DFT results

With HSE06 hybrid DFT, we obtain for magnesium incorporated on the silicon sublattice neighboring phosphorus incorporated on the carbon sublattice in 4H-SiC in P6_3mc (4H polytype, charge 0, spin 1/2, on the quasi-cubic site of C and the quasi-cubic site of Si, about Cs symmetry, nucleus: C with 4 Si at 1.88 to 1.90 Å, 2.83 Å from the atom with the most spin, mean of 2 alike) a principal ¹³C hyperfine value (smallest in size) of 5.30 MHz, a principal ¹³C hyperfine value (middle in size) of 5.49 MHz, a principal ¹³C hyperfine value (largest in size) of 25.7 MHz and a core-polarization part of the isotropic ¹³C hyperfine coupling of -7.37 MHz.
Calculations on a substitutional beryllium atom neighboring a substitutional oxygen atom in C in Fd-3m (charge +1, spin 1/2, about Cs symmetry, nucleus: C with 4 C at 1.53 to 1.56 Å, 2.42 Å from the atom with the most spin, mean of 2 alike) with HSE06 hybrid DFT yield a principal ¹³C hyperfine value (smallest in size) of 10.6 MHz, a principal ¹³C hyperfine value (middle in size) of 10.7 MHz, a principal ¹³C hyperfine value (largest in size) of 26.5 MHz and a core-polarization part of the isotropic ¹³C hyperfine coupling of -5.40 MHz.